{"compound": "MgO", "system": "Li_Mg-V_O associate, charge +1, atom: Li with 5 O at 1.92 to 2.15 Å, part of the defect", "method": "PBEsol ΔSCF on r²SCAN geometries", "remark": "such values missed their lab check, which had only other elements", "Li 1s binding energy minus that of lithium substituting for magnesium in charge state -1 [eV]": 0.91}
{"compound": "beta-Ga2O3", "space_group": "C2/m", "system": "Li_Ga-S_O associate, charge +2, on the Ga site with 6 O at 1.94 to 2.07 Å and the O site with 4 Ga at 1.87 to 2.07 Å, atom: Li with 4 O at 1.78 to 2.12 Å, 1 S at 2.30 Å and 2 Ga at 2.58 Å, part of the defect", "method": "PBEsol ΔSCF on r²SCAN geometries", "remark": "such values missed their lab check, which had only other elements", "Li 1s binding energy minus that of lithium substituting for gallium in charge state -2 [eV]": 1.40}